Computed values

[DFT (PBEsol)] orthorhombic hafnium digermanide (space group Fddd, No. 70): theoretical density = 10.37 g/cm^3, mean nearest-neighbour (NN) spacing = 2.704 angstrom, length of lattice vector a = 5.187 angstrom, unit-cell edge length b = 8.815 angstrom, unit-cell edge length c = 9.068 angstrom, mean distance between the hafnium site and the 10 closest atoms = 2.869 angstrom
[PBE+D3(BJ)] rhombohedral indium monotelluride (space group R3m, No. 160): theoretical density = 5.721 g/cm^3, mean nearest-neighbour (NN) spacing = 2.825 angstrom, length of lattice vector a = 4.324 angstrom, unit-cell edge length c = 26.07 angstrom, mean distance between the tellurium site and the 3 closest atoms = 2.862 angstrom [measured: InTe (tetragonal, I4/mcm): density 6.29 g/cm³]